DFT results

Calculations on La6PdSn2 in P-62m with r2SCAN meta-GGA yield a bulk modulus B_0 of 46 GPa.

Calculations on Hf3VP4 in P3m1, trigonal with r2SCAN meta-GGA yield a bulk modulus B_0 of 134 GPa.